rev-vdW-DF2 gives atomic P on the Si-terminated C49-TiSi2(021) surface (axes a < c < b, 1.2 P atoms/nm², most stable site) (remark: the real surface would probably be partly covered by its own adatoms) a vibrational frequency of P in the fixed host (lowest of three modes) of 22 cm⁻¹, a vibrational frequency of P in the fixed host (middle of three modes) of 270 cm⁻¹ and a vibrational frequency of P in the fixed host (highest of three modes) of 344 cm⁻¹.